First-principles data

1. gas-phase reaction GeH → Ge + H: PBE0-D3(BJ) Ge-H internuclear distance to the outgoing ligand in the undissociated reactant 1.597 Å, Σ(Wiberg-Mayer bond orders) to the leaving ligand 0.99, relaxed bond stiffness (inverse compliance) of the bond being cleaved 208 N/m, atoms-in-molecules (AIM) charge on the leaving ligand in the reactant -0.42 e, electronic dissociation energy to unrelaxed fragments 276 kJ/mol